At the r2SCAN on r2SCAN+rVV10 geometries level, a surface Ru atom (bonded to 9 Ru, and to C of the adsorbate; level with the adsorbate-free surface's top heavy atom; one of 6 alike) beside reacted InMe3 (split into CH3In (on Ru) and 2 × CH3 (on Ru)) on bare Ru(0001) (coverage 0.99 per nm²) (remark: other products may be lower) shows a Bader effective charge of ruthenium in the ground state of 0.06 e, a QTAIM charge of Ru in the presence of the core hole, including the hole's charge of -0.22 e and a range (max − min) of Ru 3d5/2 shifts over like atoms in the initial-state approximation of 0.06 eV.